Calculated properties

Formula, Case, Functional, Remark, Result
the reaction HI* → H* + I* on Si-terminated TaSi2(10-12), -, harmonic transition-state theory on RPBE//rev-vdW-DF2, the surface itself rearranges, "log10(k_rev/s⁻¹) at 300 °C, per site at unit coverages 1.9"
reaction cyclo[CH2CHCHCHCHCH]* → C6H6* + H* on Si-terminated C49-TiSi2(021) (axes a < c < b), -, harmonic transition-state theory on RPBE//rev-vdW-DF2, -, "log10(k_rev/s⁻¹) at 300 °C, per site at unit coverages 1.6"
the reaction NH3* + Br* → NH2* + HBr* on Al-terminated γ-TiAl(110), -, harmonic transition-state theory on RPBE//rev-vdW-DF2, -, "log10(k_rev/s⁻¹) at 300 °C, per site at unit coverages 8.6"
"O atom transfer from adsorbed CO2 to the Si-terminated NiSi2(111) surface, leaving CO*", -, harmonic transition-state theory on RPBE//rev-vdW-DF2, -, "log10(k_rev/s⁻¹) at 300 °C, per site at unit coverages 10.2; log10 of the reaction probability per gas-surface collision at 300 °C -11.4"
decomposition of surface-bound I2 to 2 surface-bound iodine atoms on the W(110) facet, -, harmonic transition-state theory on r2SCAN+rVV10//rev-vdW-DF2, "the same calculation in rev-vdW-DF2 missed its lab check on barriers; no saddle, as the path falls straight to the products; a reactant or product has no intact minimum", "log10(k_rev/s⁻¹) at 300 °C, per site at unit coverages 7.3"
the reaction SiI3N(C(CH3)(NCH3))(CH3)* → Me-amd* + SiI3* on Si-terminated IrSi(011) (axes b < a < c), "Me-amd: N,N'-dimethylacetamidinate", harmonic transition-state theory on rev-vdW-DF2, "this method missed its lab check on barriers; the path may rise further; a lower path, on which other bonds change too, may exist; only an estimate, as no saddle converged; further bonds break past the saddle", "log10(k_rev/s⁻¹) at 300 °C, per site at unit coverages -10.7; log10 of the reaction probability per gas-surface collision at 300 °C -0.4"
the reaction ScCp2Cl* + Al(CH3)3* → ScCp2* + Al(CH3)3Cl* on Al/Sc-terminated Al3Sc(111), -, harmonic transition-state theory on RPBE//rev-vdW-DF2, "an adsorbate has partly split; a lower path, on which other bonds change too, may exist; only an estimate, as no saddle converged", "log10(k_rev/s⁻¹) at 300 °C, per site at unit coverages 12.0"
SiH2F2(ads) → SiH2F(ads) + F(ads) on hexagonal MoSi2(10-11) (Si termination), -, harmonic transition-state theory on RPBE//rev-vdW-DF2, the surface itself rearranges; a pose with a barely broken bond is lower, "log10(k_rev/s⁻¹) at 300 °C, per site at unit coverages 4.6"
CH3C(ads) → CH3(ads) + C(ads) on Al-terminated Al3Ti(110), -, harmonic transition-state theory on rev-vdW-DF2, this method missed its lab check on barriers; a lower minimum than the products' lies just after the saddle, "log10(k_rev/s⁻¹) at 300 °C, per site at unit coverages 2.9"
the reaction Mo(CH3)Cl4* → MoCl4* + CH3* on Mo(110), -, harmonic transition-state theory on RPBE//rev-vdW-DF2, "only an estimate, as no saddle converged; a reactant or product has no intact minimum", "log10(k_rev/s⁻¹) at 300 °C, per site at unit coverages -1.0"
*BH2N(C(CH3)(NCH(CH3)2))(CH(CH3)2) → *iPr-amd + *BH2 step on copper (111), "iPr-amd: N,N'-diisopropylacetamidinate", harmonic transition-state theory on RPBE//rev-vdW-DF2, -, "log10(k_rev/s⁻¹) at 300 °C, per site at unit coverages 9.0; log10 of the reaction probability per gas-surface collision at 300 °C -26.9"
the reaction SiH3CH3* → CH3* + SiH3* on Ru(0001), -, harmonic transition-state theory on optB88-vdW//rev-vdW-DF2, "the same calculation in rev-vdW-DF2 missed its lab check on barriers; it probably has a faster way to split; only an estimate, as no saddle converged; a reactant or product has no intact minimum", "log10(k_rev/s⁻¹) at 300 °C, per site at unit coverages 5.8"